With DFT-r2SCAN, we obtain for a neutral Al-on-As antisite (site 2 of 3) in GaAl5PAs5 (R3) (24-atom cell) a mean outward displacement of first-shell atoms from the defect site of 0.076 Å and a maximum host-atom displacement of 0.167 Å.

Calculations on a neutral vacant Ba site (Va_Ba) in BaIn₂O₄ (Fd3̄m, cubic) (28-site supercell) with DFT-r2SCAN yield a mean outward displacement of first-shell atoms from the defect site of 0.028 Å and a maximum host-atom displacement of 0.112 Å.

Calculations on a neutral Ca antisite on the In site (Ca_In) in Ca₂InBiN (P4/mmm, tetragonal) (30-site supercell) with DFT-r2SCAN yield a mean outward displacement of first-shell atoms from the defect site of 0.069 Å and a maximum host-atom displacement of 0.302 Å.

With DFT-r2SCAN, we obtain for a neutral vacant Ga site (Va_Ga) (site 1 of 2) in In₂GaP₃ (Cm, monoclinic) (36-site supercell) a mean outward displacement of first-shell atoms from the defect site of -0.031 Å and a maximum host-atom displacement of 0.106 Å.

With DFT-PBEsol, we obtain for a neutral vacant Pt site (Va_Pt) (12-fold site) in CrPt₅As (P4/mmm, tetragonal) (28-site supercell) a mean outward displacement of first-shell atoms from the defect site of -0.066 Å and a maximum host-atom displacement of 0.095 Å.

Calculations on a neutral P antisite on the In site (P_In) (site 2 of 3) in In₇GaP₈ (Fmm2, orthorhombic) (32-site supercell) with DFT-r2SCAN yield a mean outward displacement of first-shell atoms from the defect site of -0.099 Å and a maximum host-atom displacement of 0.202 Å.

Calculations on a neutral W vacancy (next to 4 Mo, 4 Ni and 4 W) in W3Mo3Ni2 (P4mm) (32-atom cell) with DFT-r2SCAN yield a mean outward displacement of first-shell atoms from the defect site of -0.045 Å and a maximum host-atom displacement of 0.086 Å.

With DFT-r2SCAN, we obtain for a neutral Se vacancy (site 3 of 3) in Pb8S5Se3 (Pm) (32-atom cell) a mean outward displacement of first-shell atoms from the defect site of -0.130 Å and a maximum host-atom displacement of 0.324 Å.

With DFT-r2SCAN, we obtain for a neutral Zr antisite on the Ge site (Zr_Ge) in Zr₅Ge₃N (P6₃/mcm, hexagonal) (36-site supercell) a mean outward displacement of first-shell atoms from the defect site of 0.008 Å and a maximum host-atom displacement of 0.162 Å.

Calculations on a neutral Zn antisite on the Cu site (Zn_Cu) (14-fold site) in Cu₃ZnAl₂ (Imma, orthorhombic) (24-site supercell) with DFT-r2SCAN yield a mean outward displacement of first-shell atoms from the defect site of 0.018 Å and a maximum host-atom displacement of 0.097 Å.

With DFT-r2SCAN, we obtain for a neutral vacant Zr site (Va_Zr) in HfZrTi₄N₆ (P3m1, trigonal) (48-site supercell) a mean outward displacement of first-shell atoms from the defect site of 0.046 Å and a maximum host-atom displacement of 0.095 Å.

With r2SCAN+D3(BJ), we obtain for a neutral vacant Zr site (Va_Zr) in Zr₂Br₃Cl₃ (P6̄2m, hexagonal) (24-site supercell) a mean outward displacement of first-shell atoms from the defect site of -0.065 Å and a maximum host-atom displacement of 0.438 Å.